First-principles data

## zinc-blende ZnTe, Sb_Zn center, charge +1, no free-carrier scattering, 1e20 defects/cm³
PBEsol (partly with r²SCAN force constants) + T-matrix and Boltzmann transport results
remark: the same calculation in r2SCAN missed its lab check on dopants that give free carriers; the defect's scattering is probably a little low; from a small supercell, whose images affect the defect strongly
suppression of the phonon thermal conductivity at 300 K: 66 %
defect contribution to the thermal resistivity at 300 K: 89 m K/kW